Computed values

OH-terminated amorphous TiO₂ (4.1 OH nm⁻²), reaction O-H* + HfCl4 → O-HfCl3* + HCl at a full inhibitor layer of trimethoxy(propyl)silane (bound by Si(nPr)(OMe)3 + H* → SiC5H13O2* + CH4O; 2.0 per nm²), 1.46 nm² supercell, gas pressure 10 Pa / transition-state theory on HSE06-D3(BJ)//r2SCAN+rVV10 (remark: not checked against measurements; from a constrained structure, not a true saddle; one patch of a glass that a learned potential made; the rate leaves out the wait in a deeper state, so may be far too fast; the top may be a constrained point on the way into the layer; with estimated vibrations) / Arrhenius parameter E_a for the rate constant from the adsorbed state at 250 °C 0.89 eV / decadic logarithm of the rate coefficient in s⁻¹ for reaction out of the adsorbed state at 250 °C 4.9 / log10 of the reaction probability per impingement at T = 250 °C -0.3
gas-phase ion-pair dissociation e⁻ + HfOBr → HfBr⁺ + O⁻ + e⁻ / B2GP-PLYP-D3(BJ)//ωB97X-D3(BJ) (remark: not checked against measurements) / thermochemical onset at 0 K 13.24 eV